Calculations on lithium- and niobium-codoped wurtzite GaN, with 4.17% and 4.17% of cation sites occupied, respectively (zero external stress, random alloy modelled by one Ga$_{44}$Li$_2$Nb$_2$N$_{48}$ SQS) with r²SCAN+rVV10 yield a mean Bader charge on Li atoms of 0.88 e.